DFT results

With r2SCAN on HSE06 geometries, we obtain for the point defect V$_{Al}$ in α-Al$_2$O$_3$ (charge 0, spin 3/2, about C3 symmetry, nucleus: Al with 6 O at 1.85 to 1.97 Å, 4.0 Å from the atom with the most spin, mean of 3 alike) (remark: the ground state is unsure; the isotropic part lacks core polarization) an isotropic ²⁷Al hyperfine coupling a of 1.52 MHz and an axial ²⁷Al hyperfine coupling b (A∥ = a + 2b) of 0.67 MHz.
Calculations on O on N's site next to interstitial H in wurtzite AlN [P63mc] (charge +1, spin 1/2, about Cs symmetry, nucleus: Al with 3 N at 1.87 to 1.89 Å, 1 H at 1.96 Å and 1 O at 1.98 Å, 1.96 Å from the atom with the most spin, mean of 2 alike) with DD-PBE0 on HSE06 geometries (remark: this charge is never the stable one; the isotropic part lacks core polarization) yield an isotropic ²⁷Al hyperfine coupling a of -26.6 MHz and an axial ²⁷Al hyperfine coupling b (A∥ = a + 2b) of 2.06 MHz.